Computed values

Na3Ga3Te2O12 in Ia-3d was studied in r²SCAN, where its bulk modulus equals 115 GPa. Within r²SCAN, NiAl6TiO12 in R-3 is found to have a bulk modulus of 242 GPa. Within HSE06 with spin-orbit coupling where it matters, over all directions, Ruddlesden–Popper Sr₃Sn₂O₇ in No. 36 (carriers: electrons) is found to have a mean electron mass of 0.40 electron masses. Within r²SCAN, a (0001)-oriented surface of D8₈ Mn₅Si₃ (remark: on (0001), next to Mn) is found to have a barrier to splitting adsorbed NH3 in r2SCAN of 1.17 eV, a transition-state energy for splitting NH3 in r2SCAN of -0.05 eV and an energy of NH3's fragments side by side in r2SCAN of -0.79 eV.